compound, symmetry, case, method, remark, result
AlB₂N₃, Imm2, -, GLLB-SC, -, calculated E_g (direct) 5.653 eV
V2PdAgS4, P-3m1, -, PBEsol, without LO-TO splitting, highest optical phonon frequency at Γ 533 cm-1
ZrPd₂Mg, Fm3̄m, -, PBEsol, -, average DOS within approximately ±0.2 eV of the Fermi level 0.631 states/eV per atom
KLiZnTe2, P3m1, -, PBEsol, doubtful, direction-averaged optical dielectric constant 6.317; directionally averaged long-wavelength refractive index 2.513
RuCu₂Al₃, P4/mmm, -, r2SCAN+rVV10+SOC, -, mean atomic volume 13.0 A^3/atom
CuGePSe, R3m, -, PET-OMat-S (machine-learned potential), -, mean atomic volume 21.0 A^3/atom
ZrTi2HfO8, Cmmm, on the lattice of ZrTi2GeO8, revTPSS, -, calculated energy gap 2.49 eV
Li4Sr3SnGeN6, Cm, -, PBEsol, doubtful: the cell and its end members may not have kept one structure, mixing energy relative to Li₄Sr₃Ge₂N₆ and Li₄Sr₃Sn₂N₆ in the C2/m structure 5.094 meV per atom
Ag2CuSn, P4/mmm, on the lattice of Pd2CuSn, HSE06, -, calculated energy gap 0.00 eV
Ca₂LaN₂, C2/m, -, PET-OMat-S (machine-learned potential), -, mean atomic volume 22.5 A^3/atom
ordered GaSe₀.₅S₀.₅, P3m1, -, HSE06+D3, -, mean atomic volume 23.6 A^3/atom
BaAgZn₂, Fm3̄m, -, HSE12s, -, calculated energy gap 0.00 eV